DFT results

LAK on r2SCAN geometries gives an O atom (bonded to 1 In, 1 Ga and 1 Zn at 1.80 to 2.12 Å) in amorphous InGaZnO4 (cooled at 270 K/ps) (defect-free, quenched sample 2) (remark: such values missed their lab check; a learned potential made the glass) a C_Q(¹⁷O) of 4.51 MHz.